First-principles data

a-InGaZnO4 (low density, 5.24 g/cc), Zn atom (bonded to 4 O at 1.91 to 2.07 Å), quenched sample no. 6, free of defects by HSE06 on r2SCAN geometries (remark: such values missed their lab check; a learned potential made the glass) → ⁶⁷Zn quadrupole coupling constant (C_Q) 35.5 MHz